HSE06 on r2SCAN geometries run on amorphous In-Zn oxide (In:Zn = 1:5), Zn atom (bonded to 4 O; 3.04 Å from the defect) at interstitial H (charge -1; as H on metal; nearest metals In at 1.8 Å, Zn at 1.8 Å, Zn at 2.8 Å, Zn at 2.9 Å and Zn at 3.0 Å) (remark: such values missed their lab check; a learned potential made the glass; usually not the lowest form at this charge) finished: C_Q(⁶⁷Zn) = -27.1 MHz
r²SCAN run on amorphous In-Zn oxide (In:Zn = 2:1), Zn atom (bonded to 3 O; to 4 O without the defect; 2.39 Å from the defect) at an O vacancy with one H 3.1 Å away (charge -1; as H on metal; the missing O was bonded to 3 In; the metals nearest to the vacant site are In at 1.5 Å, In at 2.1 Å, In at 2.4 Å, Zn at 2.4 Å and In at 3.6 Å) (remark: such values missed their lab check; a learned potential made the glass; it may ionize in a larger cell; metals trap two of the electrons, and in HSE06 such forms are almost never as stable as charge +1; includes a lasting rearrangement of the glass) finished: C_Q(⁶⁷Zn) = 46.1 MHz, η (EFG) = 0.45
r²SCAN run on amorphous GaZnO_x (Ga/Zn = 1/2), Zn atom (bonded to 4 O; 2.87 Å from the defect) at interstitial H (charge +1; as a hydroxyl; nearest metals Ga at 2.4 Å, Zn at 2.4 Å, Zn at 2.5 Å, Zn at 2.9 Å and Zn at 3.0 Å) (remark: such values missed their lab check; a learned potential made the glass; includes a lasting rearrangement of the glass) finished: C_Q(⁶⁷Zn) = 16.7 MHz, η (EFG) = 0.76
r2SCAN with semicore states run on amorphous GaZnO_x (Ga/Zn = 1/5), Zn atom (bonded to 4 O at 1.96 to 2.01 Å) (the lower in coupling of 2 such), defect-free quenched configuration #7 (remark: such values missed their lab check; a learned potential made the glass) finished: C_Q(⁶⁷Zn) = -11.6 MHz
HSE06 on r2SCAN geometries run on amorphous InZnO_x (In/Zn = 1/2), Zn atom (bonded to 4 O; to 5 O without the defect; 3.92 Å from the defect) at an O vacancy (charge +2; the missing O was bonded to 2 In and 2 Zn; nearest metals Zn at 1.9 Å, In at 1.9 Å, Zn at 2.0 Å, In at 2.5 Å and Zn at 3.0 Å) (remark: such values missed their lab check; a learned potential made the glass) finished: C_Q(⁶⁷Zn) = 27.0 MHz
HSE06 on r2SCAN geometries run on amorphous InZnO_x (In/Zn = 1/3), Zn atom (bonded to 4 O; 3.37 Å from the defect) at an O vacancy (charge +2; the missing O was bonded to 4 Zn; nearest metals Zn at 1.5 Å, Zn at 1.9 Å, Zn at 2.8 Å, Zn at 2.9 Å and Zn at 3.0 Å) (remark: such values missed their lab check; a learned potential made the glass; includes a lasting rearrangement of the glass) finished: C_Q(⁶⁷Zn) = 17.5 MHz
r²SCAN run on amorphous In-Ga-Zn-O (In:Ga:Zn = 1:1:2), Zn atom (bonded to 4 O; 3.48 Å from the defect) at an O vacancy holding one H (charge -1; as H on metal; the missing O was bonded to 2 In and 2 Zn; nearest metals Zn at 1.9 Å, In at 2.1 Å, Zn at 2.7 Å, In at 3.0 Å and Ga at 3.2 Å) (remark: such values missed their lab check; a learned potential made the glass; metals trap two of the electrons, and in HSE06 such forms are almost never as stable as charge +1) finished: C_Q(⁶⁷Zn) = -23.9 MHz, η (EFG) = 0.66
HSE06 on r2SCAN geometries run on amorphous In-Ga-Zn oxide (In:Ga:Zn = 1:2:1), Zn atom (bonded to 4 O; 3.95 Å from the defect) at interstitial H (charge +1; as a hydroxyl; nearest metals Zn at 2.3 Å, In at 2.4 Å, Ga at 2.6 Å, In at 2.6 Å and Ga at 2.8 Å) (remark: such values missed their lab check; a learned potential made the glass) finished: C_Q(⁶⁷Zn) = 14.7 MHz
r²SCAN run on amorphous GaZnO_x (Ga/Zn = 2/1), Zn atom (bonded to 4 O; 3.36 Å from the defect) at interstitial H (charge -1; as a hydroxyl; nearest metals Zn at 2.3 Å, Ga at 2.5 Å, Ga at 3.1 Å, Zn at 3.4 Å and Ga at 3.4 Å) (remark: such values missed their lab check; a learned potential made the glass; metals trap two of the electrons) finished: C_Q(⁶⁷Zn) = -23.7 MHz, η (EFG) = 0.71
LAK on r2SCAN geometries run on amorphous In-Ga-Zn oxide (In:Ga:Zn = 2:1:3), Zn atom (bonded to 4 O; 3.96 Å from the defect) at interstitial H (charge +1; as a hydroxyl; nearest metals In at 2.7 Å, In at 2.8 Å, Zn at 2.8 Å, Zn at 2.8 Å and Ga at 3.1 Å) (remark: such values missed their lab check; a learned potential made the glass; includes a lasting rearrangement of the glass) finished: C_Q(⁶⁷Zn) = 17.4 MHz
r2SCAN with semicore states run on amorphous InZnO_x (In/Zn = 1/1), Zn atom (bonded to 4 O at 1.92 to 2.04 Å), defect-free quenched configuration #5 (remark: such values missed their lab check; a learned potential made the glass) finished: C_Q(⁶⁷Zn) = 22.4 MHz
r2SCAN with semicore states run on amorphous Ga-Zn oxide (Ga:Zn = 1:1), Zn atom (bonded to 4 O at 1.91 to 1.99 Å), defect-free, quenched sample 7 (remark: such values missed their lab check; a learned potential made the glass) finished: C_Q(⁶⁷Zn) = 19.4 MHz
LAK on r2SCAN geometries run on amorphous In-Ga-Zn-O (In:Ga:Zn = 1:3:6), Zn atom (bonded to 4 O at 1.92 to 2.03 Å), defect-free quenched configuration #8 (remark: such values missed their lab check; a learned potential made the glass) finished: C_Q(⁶⁷Zn) = 16.4 MHz
r²SCAN run on a-InGaZnO4 at a low density of 5.24 g/cm³, Zn atom (bonded to 3 O; to 4 O without the defect; 1.60 Å from the defect) at an O vacancy with one H 3.1 Å away (charge -1; as H on metal; the missing O was bonded to 1 In, 2 Ga and 1 Zn; the metals nearest to the vacant site are Zn at 1.6 Å, In at 2.0 Å, Ga at 2.3 Å, In at 3.2 Å and Ga at 3.4 Å) (remark: such values missed their lab check; a learned potential made the glass; it may ionize in a larger cell; metals trap two of the electrons, and in HSE06 such forms are almost never as stable as charge +1) finished: C_Q(⁶⁷Zn) = 18.1 MHz, η (EFG) = 0.23